Computed values

InSe on PdSe2 by HSE06 with r2SCAN's spin-orbit shift → calculated Eg(PdSe2) 2.25 eV, calculated Eg(InSe) 2.39 eV
monolayer PtSeTe stacked on monolayer MoSSe by HSE06 with r2SCAN's spin-orbit shift → calculated Eg(MoSSe) 1.94 eV, calculated Eg(PtSeTe) 1.13 eV
monolayer In2Se3-oct stacked on monolayer BiOI by HSE06 with r2SCAN's spin-orbit shift → calculated Eg(BiOI) 2.01 eV, calculated Eg(In2Se3-oct) 1.50 eV
monolayer WSTe stacked on monolayer GaS by HSE06 with r2SCAN's spin-orbit shift → calculated Eg(GaS) 3.30 eV, calculated Eg(WSTe) 1.65 eV
monolayer SnSe2 stacked on monolayer HfSeS by HSE06 with r2SCAN's spin-orbit shift → calculated Eg(HfSeS) 1.41 eV, calculated Eg(SnSe2) 1.45 eV
monolayer MoSeTe stacked on monolayer WSe2 by HSE06 with r2SCAN's spin-orbit shift → calculated Eg(WSe2) 1.72 eV, calculated Eg(MoSeTe) 1.59 eV
monolayer SnSe2 stacked on monolayer PdS2 by HSE06 with r2SCAN's spin-orbit shift → calculated Eg(PdS2) 2.21 eV, calculated Eg(SnSe2) 1.45 eV
monolayer ZrS2 stacked on monolayer MoS2 by HSE06 with r2SCAN's spin-orbit shift → calculated Eg(MoS2) 2.07 eV, calculated Eg(ZrS2) 1.98 eV